DFT results

GGA-PBEsol gives Fe2Co2Ni5 (C2/m) an energy of formation of 0.0 eV/atom. LDA predicts that orthorhombic YBa4SbO8 (Cmmm, no. 65) (remark: doubtful: it includes the strain energy of another functional's geometry) has an energy of formation of -3.0 eV/atom.